r2SCAN + Landauer transport predicts that Ni at the symmetric (11-24)[1-100] tilt GB in Ru (hcp) (substituting for Ru, 3.1 solute atoms per nm²) (remark: this method missed its lab check on pure metals' clean boundaries; may not be converged) has a Δγ_GB (specific resistance change from the clean GB) of 0.015 fΩ m², an area-specific resistance of 0.757 fΩ m², an average electron reflection coefficient of 57.2 % and a Landauer G/A of 0.7546 ×10¹⁵ S/m².

r2SCAN gives a suspended 0.76 nm diameter [100]-oriented nanowire of cubic ScAl in Pm-3m (8 atoms per repeat, as Al4Sc4) (remark: magnetic here, unlike the bulk, perhaps spuriously) a mean relative bond-length change Δd/d_0 on relaxing the ideal bulk-truncated structure of -0.7 % and a greatest width of the nanowire between atomic centres of 6.0 Å.

PBEsol + non-self-consistent spin-orbit coupling on rescaled r2SCAN geometries predicts that a suspended 0.45 nm diameter [0001]-oriented nanowire of hexagonal Al3Ir in P6_3/mmc (8 atoms per repeat, as Al6Ir2, 300 K, current along the wire) (remark: not checked against measurements; partly reconstructed from the ideal cut; run without spin, though it may be magnetic) has a ballistic conductance of 2.34 G₀, an area-specific ballistic conductance G_bal/A of 1.15 ×10¹⁵ S/m², a ballistic G/A as a fraction of the bulk value of 3.03 and a σ/σ_bulk (same constant τ) of 3.59.

r2SCAN molecular dynamics gives one impact of a neutral 75 eV Ar atom on bare Si(100), with buckled dimers (p(2×2)) (incident along the normal, aimed at a point 0.1 Å from the middle of the widest gap between the top atoms, on a line that passes 2.00 Å from Si 1.4 Å below the top and 0.10 Å from Si 2.7 Å below the top, slab at 0 K, depths below the host's highest atom, negative above it) (remark: one trajectory, not a mean) a potential energy change at 22.2 fs of 34.15 eV, a potential energy change at 23.1 fs of 29.31 eV, a potential energy change at 141.1 fs of 19.14 eV, a potential energy change at 290.4 fs of 15.10 eV, a potential energy change at 494.4 fs of 12.17 eV and a potential energy change at 623.4 fs of 10.94 eV.

r2SCAN gives an O atom (bonded to 1 Ga and 3 Zn; 3.65 Å from the defect) at interstitial H (charge +1; as a hydroxyl; nearest metals Zn at 2.5 Å, Zn at 2.6 Å, Zn at 2.6 Å, Zn at 2.7 Å and Zn at 2.7 Å) in amorphous Ga-Zn oxide (Ga:Zn = 1:5) (remark: not checked against measurements; a learned potential made the glass; includes a lasting rearrangement of the glass; without the cell's charged background, about 0.2 eV higher per unit of positive charge; with the core hole its sign may differ) an initial-state contribution to the O 1s binding energy shift from the average over O atoms in the defect-free film of 0.45 eV and a ΔE_B(O 1s, initial state) with respect to the same site in the defect-free cell of 0.22 eV.

PBE0-D3(BJ)/SMD//B3LYP-D4 gives the aqueous reaction Si(NHSiH3)2(NH2)-NHSiH3 + F⁻ + NH4⁺ (Si–N cleavage, silicon nitride cluster model) (3 further explicit waters, etchant at 1 mol/L, its parts already together, associative path) (remark: this method missed its lab check; probably overstates the barrier, as another protonated group would leave first; ωB97M-V's Si-N barriers are far below those from measured etch rates) a ΔG‡(25 °C, largest rise from reactants or any earlier minimum) of 51.4 kJ mol⁻¹ and a base-10 logarithm of the per-bond Eyring rate in s⁻¹ at 25 °C and a pre-associated etchant concentration of 1 mol L⁻¹ of 3.8.

optB88-vdW on rev-vdW-DF2 geometries predicts that an ordered monolayer of the phosphonic acid C12H24F3O3P (R-PO(OH)2 → RPO3H* + ½ H2, R = 12,12,12-trifluorododecyl) on bare Ni(111) substrate (4.81 molecules per nm², 1 per cell) (remark: not checked against measurements; uncertain by about 0.2 μB) has an adsorbate-induced shift in the spin moment of the FM slab of 0.2 μB per molecule.

PBEsol on HSE06 geometries predicts that Al substituting for Si next to N substituting for O in tetragonal HfSiO4 in I4_1/amd (charge +3, spin 1/2, about C1 symmetry, nucleus: Hf with 8 O at 2.00 to 2.41 Å, 3.29 Å from the atom with the most spin) (remark: the isotropic part lacks core polarization) has an A_iso(¹⁷⁷Hf) of 27.1 MHz and a dipolar ¹⁷⁷Hf hyperfine coupling constant T (A∥ = a_iso + 2T) of 3.66 MHz.

HISS predicts that Al substituting for Si next to Ge substituting for Si in low quartz (SiO2) (net spin 2 μB at charge +1 and 1 μB at charge 0, in a metastable form at charge +1) (remark: the pair isn't bound at some charges) has a ΔQ in the one-dimensional configuration coordinate diagram (+1/0) of 2.42 amu^½ Å and a largest atom displacement on changing charge state, +1/0 of 0.18 Å.

r2SCAN+rVV10 predicts that the band of the symmetric Al-C stretch of CH3 bonded to Al (3 modes per cell) at the reacting site after the step O-SiMe3* + Al2Me6 → O-Al2Me5* + SiMe4 (earlier: SiMe3(NMe2) binds at O-H and loses NMe2 as HNMe2) on (0001)-oriented α-Al2O3 with a hydroxylated surface (15.3 bridging OH sites/nm²) (1.4 nm² cell) (remark: such values missed their lab check in r2SCAN+rVV10; the product may have lower forms; less sure, as it couples to atoms that were held) has a lowest harmonic frequency in the band of 509 cm-1 and a highest harmonic frequency in the band of 547 cm-1.

PBEsol ΔSCF on r2SCAN+rVV10 geometries predicts that a Si atom (bonded to 3 H and N; one of 2 alike) of intact adsorbed trisilylamine on clean m-HfO2(001) (coverage 0.95 per nm²) (remark: its lab check passed, but had no case like this; the surface is metastable, as it has a lower form; at best metastable, as a reacted form is lower; a bond of the surface opens) has a binding energy E_b of the silicon 2p3/2 level with respect to the vacuum level of the surface without adsorbates (calibrated to one measured line) of 106.54 eV.

r2SCAN on HSE06 geometries gives Zr substituting for Al next to the N self-interstitial in 2H-AlN (charge +1, spin 1/2, about C1 symmetry, nucleus: Zr with 6 N at 2.03 to 2.66 Å, part of the defect, 2.06 Å from the atom with the most spin) (remark: the isotropic part lacks core polarization; in a test radical the isotropic part was over 25% off the all-electron value) a b(⁹¹Zr) (axial hf coupling, A∥ = a + 2b) of -2.60 MHz.